Relaxed structures from a DFT study of one H atom on free-standing monolayer h-BN with a single B vacancy whose 3 rim atoms are replaced by O

They can include metastable forms, forms that only their symmetry keeps from distorting, and reference structures, such as a clean host or a free molecule. Many lattices were held, and may come from another functional. Learned potentials proposed many of the starting structures, and made any amorphous part.

A sheet (35 B, 1 H, 33 N and 3 O atoms, net moment 1 μB), relaxed in r2SCAN+rVV10:
72
Lattice="14.9898 0 0 -7.4949 12.9816 0 0 0 14" pbc="T T F"
N 2.456 1.421 5.846
O -0.004 1.542 5.84
B -1.222 2.172 5.849
B 1.215 2.172 5.846
O -6.163 12.211 5.839
O 6.156 12.211 5.849
B -5.009 12.951 5.847
B 4.995 0 5.855
B 7.491 0.002 5.859
B 9.988 0 5.859
N 4.981 1.441 5.851
N 7.491 1.444 5.856
N 10.001 1.441 5.857
N 12.527 1.421 5.852
B 3.719 2.15 5.85
B 11.264 2.15 5.858
B 6.236 2.163 5.854
B 8.746 2.163 5.857
N -1.253 3.614 5.856
N 1.246 3.615 5.852
N 3.736 3.597 5.853
N 6.24 3.606 5.854
N 8.742 3.606 5.859
N 11.246 3.597 5.862
B -0.004 4.335 5.858
B 2.495 4.33 5.856
B 4.989 4.323 5.855
B 7.491 4.328 5.859
B 9.993 4.323 5.864
B 12.487 4.329 5.864
N -2.503 5.771 5.871
N -0.004 5.775 5.866
N 2.496 5.771 5.861
N 4.994 5.77 5.859
N 7.491 5.772 5.862
N 9.989 5.77 5.868
B -1.254 6.493 5.871
B 1.246 6.493 5.865
B 3.745 6.491 5.861
B 6.244 6.497 5.862
B 8.738 6.497 5.867
B 11.238 6.491 5.872
N -3.751 7.932 5.875
N -1.253 7.934 5.873
N 1.245 7.934 5.868
N 3.743 7.932 5.864
N 6.246 7.944 5.863
N 8.736 7.944 5.869
B -2.502 8.653 5.875
B -0.004 8.655 5.871
B 2.494 8.653 5.866
B 4.992 8.654 5.863
B 7.491 8.684 5.865
B 9.991 8.654 5.871
N -4.994 10.093 5.866
N -2.498 10.095 5.873
N -0.004 10.097 5.869
N 2.491 10.095 5.866
N 4.986 10.093 5.86
N 7.491 10.142 5.86
B -6.227 10.841 5.855
B -3.745 10.815 5.866
B -1.251 10.819 5.867
B 1.244 10.819 5.866
B 3.737 10.815 5.861
B 6.22 10.841 5.856
N -3.744 12.257 5.856
N -1.252 12.261 5.86
N 1.244 12.261 5.862
N 3.737 12.257 5.857
B 5.001 12.951 5.852
H -7.419 12.968 8.161

A sheet (35 B, 1 H, 33 N and 3 O atoms, net moment 1 μB), relaxed in r2SCAN+rVV10:
72
Lattice="14.9898 0 0 -7.4949 12.9816 0 0 0 14" pbc="T T F"
B 4.997 -0.001 6.18
B 7.493 0.001 6.193
N 2.458 1.419 6.203
N 4.984 1.441 6.174
N 7.494 1.442 6.183
N 10.005 1.438 6.232
B 3.723 2.149 6.179
B 1.222 2.172 6.243
B 6.24 2.162 6.17
B 8.751 2.161 6.192
B 11.265 2.15 6.203
N 1.247 3.611 6.194
N 3.739 3.596 6.168
N 6.244 3.605 6.158
N 8.747 3.604 6.168
N 11.252 3.598 6.23
B -0.001 4.335 6.204
B 2.498 4.328 6.169
B 4.993 4.322 6.158
B 7.497 4.326 6.157
B 9.999 4.322 6.19
B 12.484 4.334 6.248
N -2.5 5.773 6.21
N -0.002 5.773 6.18
N 2.498 5.77 6.157
N 4.997 5.769 6.152
N 7.495 5.771 6.155
N 9.992 5.769 6.179
B -1.252 6.493 6.189
B 1.249 6.492 6.165
B 3.748 6.49 6.154
B 6.248 6.496 6.156
B 8.742 6.496 6.165
B 11.24 6.492 6.188
N -3.749 7.933 6.178
N -1.25 7.934 6.177
N 1.249 7.933 6.163
N 3.747 7.933 6.158
N 6.249 7.945 6.166
N 8.739 7.944 6.168
B -4.996 8.654 6.175
B -2.499 8.653 6.177
B -0.001 8.655 6.172
B 2.497 8.653 6.167
B 4.995 8.653 6.17
B 7.495 8.683 6.176
N -4.991 10.094 6.18
N -2.496 10.095 6.176
N -0.001 10.096 6.179
N 2.495 10.096 6.184
N 4.99 10.095 6.198
N 7.494 10.143 6.201
B -6.223 10.842 6.189
B -3.742 10.814 6.179
B -1.249 10.818 6.18
B 1.245 10.819 6.193
B 3.74 10.814 6.208
B 6.225 10.836 6.246
O -6.163 12.212 6.181
N -3.743 12.257 6.183
N -1.25 12.26 6.182
N 1.245 12.26 6.215
B -5.006 12.95 6.191
B 9.984 0.003 6.251
O -0.003 1.542 6.346
B -1.199 2.188 6.342
N -1.254 3.611 6.251
N 3.741 12.261 6.253
B 5 12.925 6.345
O 6.158 12.212 6.351
N 12.527 1.422 6.724
H 12.513 1.431 7.848

A sheet (35 B, 1 H, 33 N and 3 O atoms, net moment 1 μB), relaxed in r2SCAN+rVV10:
72
Lattice="14.9898 0 0 -7.4949 12.9816 0 0 0 14" pbc="T T F"
B 2.535 0.024 6.995
B 5.001 0.008 7
B 7.495 0.003 7
B 9.994 -0.001 7.002
N 2.464 1.438 6.998
N 4.986 1.445 7.001
N 7.497 1.444 7.002
N 10.01 1.438 7.003
N 12.539 1.414 7.002
O 0.018 1.518 6.999
B 11.268 2.148 7.004
B -1.221 2.17 6.999
B 1.228 2.196 6.998
B 3.74 2.168 7.001
B 6.247 2.166 7.001
B 8.753 2.161 7.003
N -1.243 3.604 6.997
N 1.249 3.62 6.995
N 3.743 3.604 7.002
N 6.246 3.605 7.001
N 8.749 3.602 7.004
N 11.254 3.592 7.005
B -2.498 4.325 7.001
B -0.002 4.341 6.995
B 2.502 4.337 6.999
B 4.998 4.327 7.001
B 7.498 4.325 7.003
B 9.999 4.319 7.004
N -2.5 5.768 7.001
N -0.004 5.776 6.997
N 2.497 5.773 6.999
N 4.996 5.769 7.001
N 7.495 5.769 7.002
N 9.993 5.766 7.002
B -1.255 6.495 6.999
B 1.246 6.495 6.997
B 3.747 6.49 7.001
B 6.246 6.489 7.002
B 8.742 6.488 7.003
B 11.239 6.487 7.001
N -3.755 7.934 7.001
N -1.257 7.937 6.999
N 1.243 7.936 6.997
N 3.743 7.932 7.001
N 6.245 7.937 7.002
N 8.736 7.94 7.002
B 4.989 8.645 7.002
B 9.988 8.645 7.001
B -2.505 8.655 7
B -0.007 8.658 6.998
B 2.492 8.653 7.001
B 7.487 8.658 7.003
N -5.006 10.103 7
N -2.508 10.102 6.999
N -0.008 10.1 6.998
N 2.49 10.096 7.002
N 4.984 10.089 7.003
N 7.481 10.128 7.004
B -3.747 10.817 7.001
B -1.254 10.822 6.998
B 1.242 10.82 7
B 3.734 10.812 7.003
B 6.206 10.819 7.004
B 8.741 10.773 7
O -6.195 12.23 7.001
O 6.188 12.206 7.002
N -3.758 12.264 6.999
N -1.254 12.265 6.999
N 1.249 12.262 7
N 3.751 12.255 7.002
H -7.076 12.739 7.001
B 5.005 12.953 7.002

A sheet (35 B, 1 H, 33 N and 3 O atoms, net moment 1 μB), relaxed in r2SCAN+rVV10:
72
Lattice="14.9898 0 0 -7.4949 12.9816 0 0 0 14" pbc="T T F"
N 2.462 1.418 5.837
N 12.533 1.418 5.84
O 0.003 1.539 5.829
B -1.216 2.17 5.835
B 1.221 2.17 5.834
N -1.247 3.612 5.836
N 1.252 3.612 5.835
B -2.496 4.327 5.845
B 0.002 4.333 5.833
B 2.501 4.327 5.845
N -2.497 5.768 5.843
N 0.002 5.772 5.831
N 2.502 5.768 5.843
B -1.248 6.49 5.834
B 1.253 6.49 5.833
N -3.745 7.93 5.844
N -1.247 7.931 5.83
N 1.251 7.931 5.829
N 3.75 7.93 5.847
B -4.993 8.651 5.847
B -2.495 8.651 5.834
B 0.002 8.652 5.828
B 2.5 8.651 5.836
N -4.988 10.091 5.837
N -2.492 10.092 5.832
N 0.002 10.094 5.829
N 2.497 10.092 5.835
N 4.992 10.091 5.841
N 7.497 10.14 5.84
B -6.221 10.838 5.831
B -3.738 10.812 5.834
B -1.245 10.816 5.834
B 1.25 10.816 5.835
B 3.743 10.812 5.838
B 6.226 10.838 5.837
O -6.158 12.209 5.816
O 6.162 12.208 5.828
N -3.738 12.255 5.836
N -1.246 12.259 5.843
N 1.25 12.259 5.844
N 3.743 12.254 5.84
B -5.003 12.949 5.829
B 5.007 12.949 5.836
B -2.494 12.979 5.845
B 2.499 12.979 5.847
B 7.497 -0.001 5.85
N 4.987 1.439 5.855
N 7.497 1.441 5.864
N 10.007 1.439 5.856
B 3.725 2.147 5.851
B 11.27 2.147 5.852
B 6.242 2.16 5.866
B 8.752 2.16 5.866
N 3.743 3.595 5.857
N 6.246 3.603 5.874
N 8.748 3.603 5.873
N 11.252 3.595 5.856
B 4.995 4.321 5.867
B 7.497 4.325 5.876
B 10 4.321 5.866
N 5 5.767 5.867
N 7.497 5.77 5.875
N 9.995 5.767 5.864
B -3.746 6.488 5.851
B 3.751 6.488 5.853
B 6.25 6.494 5.869
B 8.745 6.494 5.867
N 6.253 7.942 5.861
N 8.742 7.942 5.857
B 4.998 8.651 5.85
B 7.497 8.681 5.854
H -7.334 12.891 8.184

A sheet (35 B, 1 H, 33 N and 3 O atoms, net moment 1 μB), relaxed in r2SCAN+rVV10:
72
Lattice="14.9898 0 0 -7.4949 12.9816 0 0 0 14" pbc="T T F"
B 2.509 0.01 6.691
N 2.463 1.45 7.039
N -3.745 12.257 7.019
N 4.986 1.445 7.098
O 0.015 1.529 7.122
B 1.252 2.191 7.132
B 3.72 2.158 7.119
B -2.511 12.978 7.105
B 7.489 0.002 7.211
B 9.991 0 7.249
N 7.496 1.444 7.197
N 10.01 1.439 7.24
N 12.541 1.415 7.229
B 11.27 2.148 7.24
B -1.209 2.171 7.196
B 6.234 2.16 7.166
B 8.748 2.16 7.226
N -1.243 3.609 7.239
N 1.25 3.626 7.224
N 3.741 3.607 7.206
N 6.244 3.605 7.212
N 8.748 3.603 7.241
B 2.502 4.336 7.237
B 4.992 4.322 7.231
B 7.493 4.322 7.244
B 9.989 8.658 7.245
N -5.005 10.104 7.2
N -2.503 10.102 7.232
B -3.742 10.841 7.154
B -1.254 10.824 7.227
N -1.252 12.263 7.192
N 1.249 12.263 7.246
N 11.254 3.594 7.25
B -2.495 4.328 7.259
B 0.004 4.341 7.252
B 9.998 4.32 7.255
N -2.5 5.77 7.278
N -0.003 5.779 7.288
N 2.497 5.777 7.283
N 4.995 5.769 7.275
N 7.494 5.769 7.274
N 9.993 5.767 7.269
B -3.75 6.493 7.271
B -1.253 6.498 7.288
B 1.248 6.497 7.295
B 3.746 6.49 7.291
B 6.245 6.488 7.285
B 8.742 6.491 7.276
N -3.754 7.937 7.259
N -1.255 7.939 7.29
N 1.245 7.938 7.306
N 3.743 7.933 7.309
N 6.244 7.937 7.302
N 8.737 7.941 7.28
B 4.989 8.645 7.307
B -2.504 8.664 7.264
B -0.006 8.66 7.29
B 2.492 8.654 7.304
B 7.488 8.661 7.297
N -0.004 10.101 7.268
N 2.491 10.097 7.293
N 4.983 10.088 7.305
N 7.48 10.124 7.309
B 1.241 10.821 7.269
B 3.734 10.813 7.289
B 6.21 10.816 7.303
B 8.745 10.794 7.269
O -6.201 12.207 7.304
O 6.178 12.202 7.291
N 3.749 12.256 7.267
H -7.067 12.698 7.25
B 5.004 12.954 7.259
